First-principles data

* YAg<sub>5</sub>S<sub>4</sub> (space group Immm, orthorhombic): r2SCAN meta-GGA ΔE<sub>f</sub> -0.64 eV per atom
* arsenic(III) oxide (As<sub>2</sub>O<sub>3</sub>) (space group P2<sub>1</sub>, monoclinic): r2SCAN+rVV10 ΔE<sub>f</sub> -1.29 eV per atom [measured: As2O3 (phase not stated): formation enthalpy = -154.67 kcal/mol]